{"compound": "F4MnO2Ta", "space_group": "P4/mmm, #123", "system": "superlattice with 1/1 periodicity", "method": "r²SCAN", "remark": "doubtful: two programs disagree under PBEsol", "imaginary refractive index (589 nm)": 0.297}
{"compound": "CNb2Si", "space_group": "P63/mmc, #194", "method": "PBEsol", "remark": "doubtful: two programs disagree under PBEsol", "imaginary refractive index (589 nm)": 3.162}